First-principles data

formula, theory, remark, result
surface step CH2CHCH(CH2)O* + O* → CH2CH(O)CHCH* + OH* on the (110) face of molybdenum, harmonic transition-state theory on r2SCAN+rVV10//rev-vdW-DF2, the same calculation in rev-vdW-DF2 missed its lab check on barriers, "log10 of the forward rate constant in s⁻¹ (200 °C, per site at unit coverages) 1.0; log10 of the forward rate constant in s⁻¹ (300 °C, per site at unit coverages) 3.2; log10 of the forward rate constant in s⁻¹ (400 °C, per site at unit coverages) 4.7; log10 of the backward rate constant in s⁻¹ (300 °C, per site at unit coverages) 7.2"
the reaction SiHF* → SiF* + H* on Ir(111), harmonic transition-state theory on RPBE//rev-vdW-DF2, the saddle is mainly another motion than the bond's breaking, "log10 of the forward rate constant in s⁻¹ (200 °C) 11.9; log10 of the forward rate constant in s⁻¹ (300 °C) 11.9; log10 of the forward rate constant in s⁻¹ (400 °C) 12.0; log10 of the backward rate constant in s⁻¹ (300 °C, per site at unit coverages) 5.1"